compound	functional	formation energy E_f relative to the atom in bulk crystalline Si [eV]
silicon atom jump along Si(0)-Si(II)-O at the interface between Si(110) and SiO₂ (model D, entry 25, with Si-Si distance 2.35 Å and Si-O-Si angle 134°)	PET-MAD (a learned potential, repeats: 2x2x1)	2.59